Within DFT-r2SCAN, NbCo4Al5 [P4/mmm, no. 123] is found to have a PDOS(E_F) of niobium 4d orbitals per eV per atom of Nb of 0.66, a PDOS(E_F) of cobalt 3d orbitals per eV per atom of Co of 0.42 and a PDOS(E_F) of aluminum 3p orbitals per eV per atom of Al of 0.12. BaTi12S16 [Cm, no. 8] was studied in DFT-r2SCAN, where its electronic density of states at the Fermi level N(E_F) equals 0.46 per eV per atom. CaBiSc2O6 [R3, no. 146] was studied in DFT-HSE06, where its computed lowest direct bandgap equals 1.36 eV and its computed E_g^SOC equals 1.29 eV. Within r2SCAN+rVV10, Sr2In2Bi2As [C2/m, no. 12] is found to have a modulus of elasticity in shear of 17.7 GPa, an E of 45.7 GPa, a transverse contraction ratio of 0.29, a calculated density of 6.80 g/cm^3, a bulk modulus (K) of 36.6 GPa and a universal anisotropy of 1.8. Within r2SCAN shifted to the HSE06 gap, LaScO2S [P4mm, no. 99] is found to have a n_o(589 nm) of 2.17 and a refractive index n_c at 589 nm of 2.18. Within r2SCAN+rVV10, Li2Tl2PuSe4 [C2/m, no. 12] is found to have an electron effective mass m* along a direction tilted 18° from the reciprocal axis a* of 4.2 mₑ, an effective electron mass in the b direction of 5.5 mₑ and a conduction-band effective mass at 18° from the c axis of 15 mₑ. ScIn2CrO6 [R3, no. 146] was studied in r2SCAN+U, where its valence-band separation E_v1 − E_v2 within the VBM spin channel equals 0.10 eV. Within DFT-r2SCAN, 119Sn Mössbauer spectroscopy of ScTiSnC [P-3m1, no. 164] is found to have an isomeric shift of Sn referred to CaSnO3 or SnO2 of 2.15 mm/s, a tin quadrupole splitting Δ of 2.74 mm/s, a tin electric field gradient (V_zz) of -33.1 ×10²¹ V/m² and an EFG asymmetry (Sn) of 0.00.